monoclinic HfO2 [P21/c], W on Hf's site next to a vacancy of O, charge -2, spin 1, on the O site with 3 Hf at a mean 2.08 Å, about C1 symmetry, nucleus: Hf with 6 O at 2.06 to 2.38 Å and 1 W at 2.75 Å, 2.75 Å from the atom with the most spin
functional: HSE06 hybrid DFT
remark: hardly checked against measurements for such a metal; the ground state is unsure; the isotropic part lacks core polarization
¹⁷⁷Hf isotropic hyperfine parameter a_iso: -23.6 MHz
dipolar ¹⁷⁷Hf hyperfine coupling constant T (A∥ = a_iso + 2T): -0.80 MHz